DFT results

HfCu4Zn4 (space group I4/mmm) by r²SCAN → lattice constant a 8.434 Å, lattice constant c 3.477 Å
δ-Sb2Te, Ti_Sb (site 2 of 3), 1 in 24 by r²SCAN+D3(BJ) → lattice constant a 4.289 Å, lattice constant c 17.70 Å, mean distance from the doped site to its 6 nearest neighbours 2.863 Å, change in volume per atom -0.933 %
Ca2MgO3 (space group P-3m1), (11-20) surface, 4.9 Å film by HSE → surface energy 1.73 J/m2
WVO4 (space group Pmn21), (010) surface, 9.4 Å film by HSE12s → work function 6.03 eV
Sr2AuIn3 (space group Cm), (010) surface, 7.3 Å film by HSE12 (remark: doubtful: it includes the strain energy of another functional's geometry) → surface energy 0.77 J/m2
BaRhCu2 (space group R3m) by HSE → theoretical band gap 0.00 eV
MgCdZnSe3 (space group P3m1), (11-20) surface, 10.4 Å film by r²SCAN → ionization energy 6.04 eV
SrTeV2O8 (space group C2/m) by HSE → median energy of the optical transitions 6.900 eV
(111) SrTl3 surface (space group Pm-3m), 8.4 Å film by r²SCAN+SOC → work function 3.20 eV
CaAg2In2 (space group Fmmm), Na_Ca, 1 in 6 by SOGGA11 (remark: doubtful: it includes the strain energy of another functional's geometry) → substitution energy 1.11 eV
(100) CeCoGe3 surface (space group I4mm), 10.6 Å film by LDA → work function 4.28 eV
(11-20) La2GaTe surface (space group R-3m), 10.8 Å film by HSE (remark: doubtful: it includes the strain energy of another functional's geometry) → surface energy 0.87 J/m2
dittmarite-type KH2CoPO5 by rMS-RPBEl (remark: doubtful: the run may have ended in a false, metastable or unconverged electronic or spin state) → largest spin moment on one atom 2.681 μB
Ta2Te2Se, nanosheet by HISS → work function 4.96 eV
LaIr3Ni2 (space group P6/mmm), Pd_Ni, 1 in 12 by TM (remark: doubtful: it includes the strain energy of another functional's geometry) → substitution energy 0.27 eV
K2MnI5Cl (space group I4mm) by GGA-PBEsol → formation energy -1.06 eV/atom